Crystal, Case, Theory, Result
product complex of the gas-phase ligand exchange Cu(dmap)2 + Al(CH3)3 → Cu(dmap)(CH3) + Al(dmap)(CH3)2, doublet; dmap: 1-dimethylamino-2-propoxide, ωB97X-D3(BJ), aluminum–oxygen distance for the bond that the reaction forms 1.80 Å; Mayer bond order (MBO) of the Al–O bond created during the reaction 0.76
encounter complex for gas-phase conversion of Si(CH3)3(OCH3) and Al(CH3)3 into Si(CH3)4 and Al(CH3O)(CH3)2 by ligand exchange, singlet state, ωB97X-D3(BJ), aluminum–oxygen distance for the bond that the reaction forms 2.01 Å; Mayer bond order (MBO) of the Al–O bond created during the reaction 0.39
transition state of the gas-phase ligand exchange Cu(P(CH3)3)(acac) + AlCl3 → Cu(P(CH3)3)Cl + Al(acac)Cl2, singlet path; acac: acetylacetonate, ωB97X-D3(BJ), Al-O distance (forming bond) 1.82 Å; Mayer bond order between the bond-forming Al and O atoms 0.96